trigonal Mg3Cd3Se2Te4 in P3m1, -1% biaxial strain in the (0001) plane
functional: GGA-PBEsol
minimum optical phonon frequency ω_min at the Γ point (imaginary modes negative): 19.70 1/cm

rhombohedral chromium hexafluoride (CrF6) in R-3, at 1 GPa
functional: DFT-LDA
V/N: 11 Å^3/atom

orthorhombic ordered Mo1.5W0.5N in Pmm2, +1% uniaxial strain along [001]
functional: HSE
minimum optical phonon frequency ω_min at the Γ point (imaginary modes negative): 135.5 1/cm

tetragonal manganese mononitride, +1.5% uniaxial strain along [110]
functional: PBEsol+DMFT
largest persistent d-electron local moment in the paramagnet: 3.725 μ_B
instantaneous d-shell moment (maximum over sites): 3.899 μ_B